| Compound | Space group | Case | Functional | VBM depth below vacuum [eV] |
|---|---|---|---|---|
| (101)-oriented Sr2SbBr surface | I41/amd | 11.6 Å film | HSE | 3.33 |
| (10-10)-oriented HfPo surface | P63/mmc | 6.4 Å film | HSEsol | 3.95 |
| barium zincate (BaZnO2) | Pna21 | (010) face, 3.7 Å film | r²SCAN | 3.67 |
| (010)-oriented CuHgSI surface | Pna21 | 8.3 Å film | DFT-LDA | 5.46 |